Calculated properties

With optB86b-vdW, we obtain for Ga2Al2As3Sb (#5) ((001) in-plane biaxial strain of -2%) a strain energy per atom of 7.501 meV/atom and an average of the two in-plane principal stresses (tension taken as positive) of -2.450 GPa.
Calculations on Fe2Co (#164) ((0001) in-plane biaxial strain of -1.5%) with EAM (force field) yield a min. optical phonon freq. at Γ (imag. as negative) of 152.8 1/cm.
Calculations on TeN2 (#227) with LDA (remark: without LO-TO splitting) yield a maximum zone-center phonon frequency (no LO-TO splitting) of 1156 1/cm.
With r²SCAN, we obtain for AgSc2In (#123) a N(E) within ~0.2 eV of EF of 0.852 states/eV per atom.